Calculated properties

AlMe2(OiPr) adsorbed on Si(111), with one Cl on each top Si atom, adsorbed as the whole molecule, 0.87 per square nanometre by r2SCAN+rVV10 (remark: at best metastable, as a reacted form is lower in r2SCAN+rVV10) → deformation energy of the surface 0.00 eV, deformation energy of the adsorbate 0.03 eV, interaction energy of the deformed adsorbate and surface -0.51 eV, nonlocal dispersion term of the adsorption energy -0.35 eV
α-quartz SiO2(10-10) with 7.6 vicinal silanols per nm² and adsorbed O2, adsorbed as the whole molecule, 0.76 per square nanometre by r2SCAN+rVV10 → deformation energy of the surface 0.00 eV, deformation energy of the adsorbate 0.00 eV, interaction energy of the deformed adsorbate and surface -0.14 eV, nonlocal dispersion term of the adsorption energy -0.09 eV, zero-point energy change on adsorption 0.02 eV, highest harmonic wavenumber of the adsorbate 1623 cm-1
acetylacetone (enol) adsorbed on AlN(0001), with three F for every four top Al atoms, adsorbed as the whole molecule, 1.00 per square nanometre by r2SCAN+rVV10 (remark: the slab has an unscreened polarization field; a bond of the surface opens) → deformation energy of the surface 1.59 eV, deformation energy of the adsorbate 1.10 eV, interaction energy of the deformed adsorbate and surface -6.74 eV, nonlocal dispersion term of the adsorption energy -0.44 eV
TaCl5 adsorbed on a free monolayer of WSe2, coverage 0.66 per nm², intact by r2SCAN+rVV10 → deformation energy of the surface 0.00 eV, deformation energy of the adsorbate 0.11 eV, interaction energy of the deformed adsorbate and surface -0.58 eV, nonlocal dispersion term of the adsorption energy -0.43 eV, zero-point energy change on adsorption 0.01 eV, highest harmonic wavenumber of the adsorbate 424 cm-1
AlEt3 adsorbed on hydroxylated monoclinic HfO2(001), with 7.6 bridging OH per nm², adsorbed as the whole molecule, 0.95 per square nanometre by r2SCAN+rVV10 → deformation energy of the surface 0.41 eV, deformation energy of the adsorbate 0.67 eV, interaction energy of the deformed adsorbate and surface -3.05 eV, nonlocal dispersion term of the adsorption energy -0.67 eV
acetylacetone (enol) adsorbed on hydroxylated tetragonal SrTiO3(001), SrO-ended, with 3.3 OH that bridge two Sr and 3.3 lattice OH per nm², adsorbed as the whole molecule, 0.83 per square nanometre by r2SCAN+rVV10 (remark: the real surface's reconstruction is left out; the surface is metastable, as it has a lower form; at best metastable, as a reacted form is lower in r2SCAN+rVV10; a bond of the surface opens) → deformation energy of the surface 1.99 eV, deformation energy of the adsorbate 2.30 eV, interaction energy of the deformed adsorbate and surface -5.63 eV, nonlocal dispersion term of the adsorption energy -0.46 eV
N2O on fluorinated cubic bixbyite In2O3(111) with F_br at 3.4 nm⁻², adsorbed as the whole molecule, 0.56 per square nanometre by r2SCAN+rVV10 → deformation energy of the surface 0.02 eV, deformation energy of the adsorbate 0.01 eV, interaction energy of the deformed adsorbate and surface -0.49 eV, nonlocal dispersion term of the adsorption energy -0.16 eV, zero-point energy change on adsorption 0.02 eV, highest harmonic wavenumber of the adsorbate 2356 cm-1
WCl5 adsorbed on germanium (100)-(2×1) terminated with one Cl per dimer atom, adsorbed as the whole molecule, 0.78 per square nanometre by r2SCAN+rVV10 → deformation energy of the surface 0.37 eV, deformation energy of the adsorbate 0.42 eV, interaction energy of the deformed adsorbate and surface -1.19 eV, nonlocal dispersion term of the adsorption energy -0.52 eV, zero-point energy change on adsorption 0.02 eV, highest harmonic wavenumber of the adsorbate 406 cm-1
EtOH adsorbed on hydroxylated α-Al2O3(0001), with 5.1 terminal OH and 5.1 bridging OH per nm², adsorbed as the whole molecule, 0.73 per square nanometre by r2SCAN+rVV10 (remark: a bond of the surface opens) → deformation energy of the surface 1.14 eV, deformation energy of the adsorbate 0.09 eV, interaction energy of the deformed adsorbate and surface -2.48 eV, nonlocal dispersion term of the adsorption energy -0.33 eV
θ-TaN(0001) with a full layer of NH in the next N sites and adsorbed MoF6, adsorbed as the whole molecule, 1.12 per square nanometre by r2SCAN+rVV10 (remark: an idealized termination; a bond of the surface opens) → deformation energy of the surface 4.04 eV, deformation energy of the adsorbate 2.91 eV, interaction energy of the deformed adsorbate and surface -8.86 eV, nonlocal dispersion term of the adsorption energy -0.14 eV
Si(OEt)4 adsorbed on fluorinated rutile TiO2(110), with 5.2 terminal F and 5.2 bridging F per nm², adsorbed as the whole molecule, 0.87 per square nanometre by r2SCAN+rVV10 (remark: the surface is metastable, as it has a lower form; a bond of the surface opens) → deformation energy of the surface 1.65 eV, deformation energy of the adsorbate 0.55 eV, interaction energy of the deformed adsorbate and surface -3.87 eV, nonlocal dispersion term of the adsorption energy -0.61 eV
TaCl5 on fluorinated monoclinic ZrO2(-111) with 18.0 F/nm², adsorbed as the whole molecule, 0.75 per square nanometre by r2SCAN+rVV10 (remark: the surface is metastable, as it has a lower form; a bond of the surface opens) → deformation energy of the surface 1.34 eV, deformation energy of the adsorbate 0.89 eV, interaction energy of the deformed adsorbate and surface -3.24 eV, nonlocal dispersion term of the adsorption energy -0.57 eV, zero-point energy change on adsorption 0.03 eV, highest harmonic wavenumber of the adsorbate 481 cm-1
CF2 on bare (unpassivated) zincblende ZnS(110), adsorbed as the whole molecule, 0.82 per square nanometre by r2SCAN+rVV10 (remark: a bond of the surface opens) → deformation energy of the surface 1.36 eV, deformation energy of the adsorbate 0.23 eV, interaction energy of the deformed adsorbate and surface -2.55 eV, nonlocal dispersion term of the adsorption energy -0.19 eV, zero-point energy change on adsorption 0.08 eV, highest harmonic wavenumber of the adsorbate 1015 cm-1
acetic acid adsorbed on InP(100)-(2×2), ending in P dimers with one H each, adsorbed as the whole molecule, 0.72 per square nanometre by r2SCAN+rVV10 → deformation energy of the surface 0.06 eV, deformation energy of the adsorbate 0.06 eV, interaction energy of the deformed adsorbate and surface -0.88 eV, nonlocal dispersion term of the adsorption energy -0.22 eV
SF6 on an otherwise clean Ni(111) surface, adsorbed as the whole molecule, 1.20 per square nanometre by r2SCAN+rVV10 (remark: at best metastable, as a reacted form is lower in r2SCAN+rVV10) → deformation energy of the surface 0.00 eV, deformation energy of the adsorbate 0.00 eV, interaction energy of the deformed adsorbate and surface -0.29 eV, nonlocal dispersion term of the adsorption energy -0.23 eV
HNMe2 adsorbed on TiN(111), with a full layer of F in the places of the next N, adsorbed as the whole molecule, 1.08 per square nanometre by r2SCAN+rVV10 (remark: an idealized termination) → deformation energy of the surface 0.08 eV, deformation energy of the adsorbate 0.00 eV, interaction energy of the deformed adsorbate and surface -0.44 eV, nonlocal dispersion term of the adsorption energy -0.26 eV
ClF3 adsorbed on fluorinated rutile SnO2(110) with 4.7 terminal and 4.7 bridging F per nm², adsorbed as the whole molecule, 0.78 per square nanometre by r2SCAN+rVV10 → deformation energy of the surface 0.91 eV, deformation energy of the adsorbate 0.51 eV, interaction energy of the deformed adsorbate and surface -1.95 eV, nonlocal dispersion term of the adsorption energy -0.25 eV, zero-point energy change on adsorption 0.04 eV, highest harmonic wavenumber of the adsorbate 744 cm-1
Si2Cl6 adsorbed on bare In0.5Ga0.5As(110), coverage 0.69 per nm², intact by r2SCAN+rVV10 (remark: the alloy is an ordered stand-in; at best metastable, as a reacted form is lower in r2SCAN+rVV10) → deformation energy of the surface 0.71 eV, deformation energy of the adsorbate 2.64 eV, interaction energy of the deformed adsorbate and surface -4.20 eV, nonlocal dispersion term of the adsorption energy -0.64 eV
Ru(EtCp)2 adsorbed on hydroxylated hexagonal La2O3(0001), with 10.0 OH per nm², coverage 0.83 per nm², intact by r2SCAN+rVV10 (remark: one of several forms of this termination; the surface is metastable, as it has a lower form) → deformation energy of the surface 0.07 eV, deformation energy of the adsorbate 0.03 eV, interaction energy of the deformed adsorbate and surface -1.11 eV, nonlocal dispersion term of the adsorption energy -0.66 eV
CoCp(CO)2 adsorbed on fluorinated bixbyite Y2O3(111), with 3.1 bridging F per nm², adsorbed as the whole molecule, 0.52 per square nanometre by r2SCAN+rVV10 → deformation energy of the surface 1.29 eV, deformation energy of the adsorbate 1.84 eV, interaction energy of the deformed adsorbate and surface -4.41 eV, nonlocal dispersion term of the adsorption energy -0.53 eV
Hf(NEtMe)4 adsorbed on bare GaN(10-10), adsorbed as the whole molecule, 0.55 per square nanometre by r2SCAN+rVV10 (remark: partly dissociated, with a bond stretched by over 18%) → deformation energy of the surface 0.93 eV, deformation energy of the adsorbate 3.43 eV, interaction energy of the deformed adsorbate and surface -8.93 eV, nonlocal dispersion term of the adsorption energy -1.26 eV
HBr on GaAs(110) with full OH coverage of the top Ga atoms and full H coverage of the top As atoms (one per atom), adsorbed as the whole molecule, 0.74 per square nanometre by r2SCAN+rVV10 (remark: the surface is metastable, as it has a lower form; at best metastable, as a reacted form is lower in r2SCAN+rVV10) → deformation energy of the surface 0.01 eV, deformation energy of the adsorbate 0.00 eV, interaction energy of the deformed adsorbate and surface -0.29 eV, nonlocal dispersion term of the adsorption energy -0.11 eV, zero-point energy change on adsorption 0.04 eV, highest harmonic wavenumber of the adsorbate 2577 cm-1